r²SCAN on rescaled PBEsol geometries predicts that a freestanding nanowire (growth direction [111], diameter 0.42 nm) of Co-Al compound CoAl (Pm-3m) (6 atoms per unit cell, composition Al$_3$Co$_3$, T = 300 K, transport along the wire axis) (remark: not checked against measurements) has a ballistic conductance G with a rigid -0.2 eV shift of the Fermi level of 3.00 G₀, a ballistic conductance G with a rigid -0.1 eV shift of the Fermi level of 3.48 G₀, a ballistic conductance G with a rigid +0.1 eV shift of the Fermi level of 3.50 G₀ and a ballistic conductance G with a rigid +0.2 eV shift of the Fermi level of 3.58 G₀.
RPBE on rescaled r²SCAN geometries predicts that a free-standing 0.44 nm diameter [100] nanowire of TaAs (I41md) (3 atoms per repeat, as TaAs2, 300 K, current along the wire) (remark: not checked against measurements; the relaxation wasn't fully converged) has a ballistic conductance G with a rigid -0.2 eV shift of the Fermi level of 2.79 G₀, a ballistic conductance G with a rigid -0.1 eV shift of the Fermi level of 2.12 G₀, a ballistic conductance G with a rigid +0.1 eV shift of the Fermi level of 0.866 G₀ and a ballistic conductance G with a rigid +0.2 eV shift of the Fermi level of 0.592 G₀.
r2SCAN predicts that a free-standing 0.44 nm diameter [100] nanowire of W (Im-3m) (3 atoms per repeat, 300 K, current along the wire) (remark: not checked against measurements; magnetic here, unlike the bulk, perhaps spuriously; very sensitive to the Fermi level) has a G$_{ball}$ of 1.23 G₀, a ballistic conductance per unit area of 0.629 ×10¹⁵ S/m², a ballistic conductance per unit area normalised by its bulk value of 0.718, a conductivity ratio σ/σ$_{bulk}$ assuming equal, constant relaxation times of 0.480 and a percentage of ballistic conductance carried by majority-spin electrons of 59 %.
RPBE on rescaled r²SCAN geometries predicts that a free-standing 1.2 nm diameter [110] nanowire of PtAl (P213) (54 atoms per repeat, as Al27Pt27, 300 K, current along the wire) (remark: not checked against measurements) has a ballistic conductance G with a rigid -0.2 eV shift of the Fermi level of 2.96 G₀, a ballistic conductance G with a rigid -0.1 eV shift of the Fermi level of 3.08 G₀, a ballistic conductance G with a rigid +0.1 eV shift of the Fermi level of 3.44 G₀ and a ballistic conductance G with a rigid +0.2 eV shift of the Fermi level of 3.32 G₀.
PBEsol on rescaled r²SCAN geometries gives a free-standing 1.27 nm diameter [110] nanowire of Mo (Im-3m) (36 atoms per repeat, 300 K, current along the wire) (remark: not checked against measurements; the k-mesh may miscount a channel) a ballistic conductance G with a rigid -0.2 eV shift of the Fermi level of 8.29 G₀, a ballistic conductance G with a rigid -0.1 eV shift of the Fermi level of 9.73 G₀, a ballistic conductance G with a rigid +0.1 eV shift of the Fermi level of 13.6 G₀ and a ballistic conductance G with a rigid +0.2 eV shift of the Fermi level of 9.83 G₀.
PBEsol + non-self-consistent spin-orbit coupling on rescaled r²SCAN geometries predicts that a freestanding nanowire (growth direction [111], diameter 1.73 nm) of Ta (Im-3m) (37 atoms per unit cell, T = 300 K, transport along the wire axis) (remark: not checked against measurements; functionals differ widely on its moments; its moments gain little, and may vanish with more k-points; the k-mesh may miscount a channel) has a ballistic conductance G with a rigid -0.2 eV shift of the Fermi level of 20.9 G₀, a ballistic conductance G with a rigid -0.1 eV shift of the Fermi level of 21.5 G₀, a ballistic conductance G with a rigid +0.1 eV shift of the Fermi level of 23.3 G₀ and a ballistic conductance G with a rigid +0.2 eV shift of the Fermi level of 23.6 G₀.
RPBE on rescaled r²SCAN geometries predicts that a freestanding nanowire (growth direction [100], diameter 0.58 nm) of titanium silicide TiSi$_2$ (Fddd) (axes chosen so that a < b < c, 9-atom Ti$_3$Si$_6$ repeat unit, axial transport at 300 K) (remark: not checked against measurements; partly reconstructed from the ideal cut) has a ballistic conductance G with a rigid -0.2 eV shift of the Fermi level of 0.819 G₀, a ballistic conductance G with a rigid -0.1 eV shift of the Fermi level of 0.604 G₀, a ballistic conductance G with a rigid +0.1 eV shift of the Fermi level of 1.07 G₀ and a ballistic conductance G with a rigid +0.2 eV shift of the Fermi level of 1.87 G₀.
RPBE on rescaled r²SCAN geometries predicts that a free-standing 1.33 nm diameter [111] nanowire of RhAl (Pm-3m) (54 atoms per repeat, as Al27Rh27, 300 K, current along the wire) (remark: not checked against measurements) has a ballistic conductance G with a rigid -0.2 eV shift of the Fermi level of 5.29 G₀, a ballistic conductance G with a rigid -0.1 eV shift of the Fermi level of 5.03 G₀, a ballistic conductance G with a rigid +0.1 eV shift of the Fermi level of 6.82 G₀ and a ballistic conductance G with a rigid +0.2 eV shift of the Fermi level of 4.26 G₀.
PBEsol on rescaled r²SCAN geometries predicts that a freestanding nanowire (growth direction [001], diameter 0.63 nm) of Ti-Al compound TiAl (P4/mmm) (indices of the four-atom cell, 8 atoms per repeat, as Al4Ti4, 300 K, current along the wire) (remark: not checked against measurements) has a ballistic conductance G with a rigid -0.2 eV shift of the Fermi level of 3.03 G₀, a ballistic conductance G with a rigid -0.1 eV shift of the Fermi level of 2.30 G₀, a ballistic conductance G with a rigid +0.1 eV shift of the Fermi level of 3.20 G₀ and a ballistic conductance G with a rigid +0.2 eV shift of the Fermi level of 3.94 G₀.
PBEsol + non-self-consistent spin-orbit coupling on rescaled r²SCAN geometries gives a freestanding nanowire (growth direction [111], diameter 0.47 nm) of Ag (Fm-3m) (7 atoms per unit cell, T = 300 K, transport along the wire axis) (remark: not checked against measurements; run without spin, though it may be magnetic) a G$_{ball}$ of 1.90 G₀, a ballistic conductance per unit area of 0.886 ×10¹⁵ S/m², a ballistic conductance per unit area normalised by its bulk value of 1.01 and a conductivity ratio σ/σ$_{bulk}$ assuming equal, constant relaxation times of 0.204.
RPBE on rescaled r²SCAN geometries predicts that a free-standing 1.06 nm diameter [100] nanowire of RhSi (P213) (32 atoms per repeat, as Rh16Si16, 300 K, current along the wire) (remark: not checked against measurements) has a G$_{ball}$ of 2.91 G₀, a ballistic conductance per unit area of 0.251 ×10¹⁵ S/m², a ballistic conductance per unit area normalised by its bulk value of 2.46 and a conductivity ratio σ/σ$_{bulk}$ assuming equal, constant relaxation times of 1.89.
PBEsol on rescaled r²SCAN geometries gives a freestanding nanowire (growth direction [2-1-10], diameter 0.83 nm) of molybdenum phosphide MoP (P-6m2) (12 atoms per unit cell, composition Mo$_6$P$_6$, T = 300 K, transport along the wire axis) (remark: not checked against measurements; functionals differ widely on its moments) a G$_{ball}$ of 4.39 G₀, a ballistic conductance per unit area of 0.644 ×10¹⁵ S/m², a ballistic conductance per unit area normalised by its bulk value of 1.03, a conductivity ratio σ/σ$_{bulk}$ assuming equal, constant relaxation times of 0.555 and a percentage of ballistic conductance carried by majority-spin electrons of 53 %.
RPBE on rescaled r²SCAN geometries predicts that a free-standing 0.83 nm diameter [100] nanowire of Rh (Fm-3m) (15 atoms per repeat, 300 K, current along the wire) (remark: not checked against measurements; functionals differ widely on its moments) has a ballistic conductance G with a rigid -0.2 eV shift of the Fermi level of 7.31 G₀, a ballistic conductance G with a rigid -0.1 eV shift of the Fermi level of 8.21 G₀, a ballistic conductance G with a rigid +0.1 eV shift of the Fermi level of 6.16 G₀ and a ballistic conductance G with a rigid +0.2 eV shift of the Fermi level of 6.69 G₀.
PBEsol on rescaled r²SCAN geometries gives a freestanding nanowire (growth direction [100], diameter 0.59 nm) of Ir-Al compound IrAl (Pm-3m) (6 atoms per unit cell, composition Al$_3$Ir$_3$, T = 300 K, transport along the wire axis) (remark: not checked against measurements; functionals differ widely on its moments; its moments gain little, and may vanish with more k-points) a ballistic conductance G with a rigid -0.2 eV shift of the Fermi level of 3.83 G₀, a ballistic conductance G with a rigid -0.1 eV shift of the Fermi level of 4.70 G₀, a ballistic conductance G with a rigid +0.1 eV shift of the Fermi level of 4.64 G₀ and a ballistic conductance G with a rigid +0.2 eV shift of the Fermi level of 3.47 G₀.
r2SCAN predicts that a free-standing 0.62 nm diameter [100] nanowire of NbAs (I41md) (6 atoms per repeat, as Nb3As3, 300 K, current along the wire) (remark: not checked against measurements) has a G$_{ball}$ of 5.00 G₀, a ballistic conductance per unit area of 1.26 ×10¹⁵ S/m², a ballistic conductance per unit area normalised by its bulk value of 25.0 and a conductivity ratio σ/σ$_{bulk}$ assuming equal, constant relaxation times of 27.3.
PBEsol + non-self-consistent spin-orbit coupling on rescaled r²SCAN geometries predicts that a free-standing 0.74 nm diameter [100] nanowire of PtSi (Pnma) (16 atoms per repeat, as Pt8Si8, 300 K, current along the wire) (remark: not checked against measurements; partly reconstructed from the ideal cut) has a ballistic conductance G with a rigid -0.2 eV shift of the Fermi level of 2.24 G₀, a ballistic conductance G with a rigid -0.1 eV shift of the Fermi level of 1.62 G₀, a ballistic conductance G with a rigid +0.1 eV shift of the Fermi level of 1.37 G₀ and a ballistic conductance G with a rigid +0.2 eV shift of the Fermi level of 2.32 G₀.
PBEsol + non-self-consistent spin-orbit coupling on rescaled r²SCAN geometries gives a free-standing 0.8 nm diameter [100] nanowire of Mo2N (I41/amd) (18 atoms per repeat, as Mo12N6, 300 K, current along the wire) (remark: not checked against measurements; partly reconstructed from the ideal cut) a G$_{ball}$ of 3.92 G₀, a ballistic conductance per unit area of 0.609 ×10¹⁵ S/m², a ballistic conductance per unit area normalised by its bulk value of 0.647 and a conductivity ratio σ/σ$_{bulk}$ assuming equal, constant relaxation times of 0.662.
r²SCAN on rescaled PBEsol geometries gives a free-standing 1.26 nm diameter [110] nanowire of Pt (Fm-3m) (23 atoms per repeat, 300 K, current along the wire) (remark: not checked against measurements) a ballistic conductance G with a rigid -0.2 eV shift of the Fermi level of 20.3 G₀, a ballistic conductance G with a rigid -0.1 eV shift of the Fermi level of 22.7 G₀, a ballistic conductance G with a rigid +0.1 eV shift of the Fermi level of 19.9 G₀ and a ballistic conductance G with a rigid +0.2 eV shift of the Fermi level of 20.9 G₀.
PBEsol on rescaled r²SCAN geometries predicts that a freestanding nanowire (growth direction [110], diameter 0.81 nm) of nickel silicide NiSi$_2$ (Fm-3m) (15 atoms per unit cell, composition Ni$_5$Si$_{10}$, T = 300 K, transport along the wire axis) (remark: not checked against measurements; run without spin, though it may be magnetic) has a G$_{ball}$ of 4.06 G₀, a ballistic conductance per unit area of 0.613 ×10¹⁵ S/m², a ballistic conductance per unit area normalised by its bulk value of 1.05 and a conductivity ratio σ/σ$_{bulk}$ assuming equal, constant relaxation times of 0.785.
PBEsol on rescaled r²SCAN geometries gives a freestanding nanowire (growth direction [100], diameter 0.45 nm) of Al (Fm-3m) (4 atoms per unit cell, T = 300 K, transport along the wire axis) (remark: not checked against measurements; run without spin, though it may be magnetic) a G$_{ball}$ of 3.98 G₀, a ballistic conductance per unit area of 1.91 ×10¹⁵ S/m², a ballistic conductance per unit area normalised by its bulk value of 1.24 and a conductivity ratio σ/σ$_{bulk}$ assuming equal, constant relaxation times of 0.880.
RPBE on rescaled r²SCAN geometries predicts that a freestanding nanowire (growth direction [100], diameter 1.71 nm) of Ni-Al compound NiAl (Pm-3m) (56 atoms per unit cell, composition Al$_{28}$Ni$_{28}$, T = 300 K, transport along the wire axis) (remark: not checked against measurements) has a ballistic conductance G with a rigid -0.2 eV shift of the Fermi level of 23.4 G₀, a ballistic conductance G with a rigid -0.1 eV shift of the Fermi level of 23.7 G₀, a ballistic conductance G with a rigid +0.1 eV shift of the Fermi level of 23.0 G₀ and a ballistic conductance G with a rigid +0.2 eV shift of the Fermi level of 23.6 G₀.
PBEsol + non-self-consistent spin-orbit coupling on rescaled r²SCAN geometries predicts that a free-standing 0.47 nm diameter [110] nanowire of MoSi2 (I4/mmm) (6 atoms per repeat, as Mo2Si4, 300 K, current along the wire) (remark: not checked against measurements; partly reconstructed from the ideal cut; functionals differ widely on its moments; its moments gain little, and may vanish with more k-points; very sensitive to the Fermi level) has a ballistic conductance G with a rigid -0.2 eV shift of the Fermi level of 2.96 G₀, a ballistic conductance G with a rigid -0.1 eV shift of the Fermi level of 2.66 G₀, a ballistic conductance G with a rigid +0.1 eV shift of the Fermi level of 1.01 G₀ and a ballistic conductance G with a rigid +0.2 eV shift of the Fermi level of 1.12 G₀.
PBEsol on rescaled r²SCAN geometries gives a freestanding nanowire (growth direction [0001], diameter 0.64 nm) of Os (P6$_3$/mmc) (10 atoms per unit cell, T = 300 K, transport along the wire axis) (remark: not checked against measurements; functionals differ widely on its moments) a ballistic conductance G with a rigid -0.2 eV shift of the Fermi level of 8.39 G₀, a ballistic conductance G with a rigid -0.1 eV shift of the Fermi level of 7.68 G₀, a ballistic conductance G with a rigid +0.1 eV shift of the Fermi level of 5.99 G₀ and a ballistic conductance G with a rigid +0.2 eV shift of the Fermi level of 6.35 G₀.
PBEsol on rescaled r²SCAN geometries gives a freestanding nanowire (growth direction [110], diameter 0.93 nm) of niobium phosphide NbP (I4$_1$md) (20 atoms per unit cell, composition Nb$_{10}$P$_{10}$, T = 300 K, transport along the wire axis) (remark: not checked against measurements; partly reconstructed from the ideal cut; functionals differ widely on its moments; the k-mesh may miscount a channel) a G$_{ball}$ of 4.72 G₀, a ballistic conductance per unit area of 0.548 ×10¹⁵ S/m², a ballistic conductance per unit area normalised by its bulk value of 7.61 and a conductivity ratio σ/σ$_{bulk}$ assuming equal, constant relaxation times of 3.85.